Simulation summary

Ag3HfNaTe4 (P-43m); PBEsol; hole effective mass m_h* harmonically averaged over directions: 0.458 m₀
BaBi2S6 (P-31m); r2SCAN; hole effective mass m_h* harmonically averaged over directions: 1.919 m₀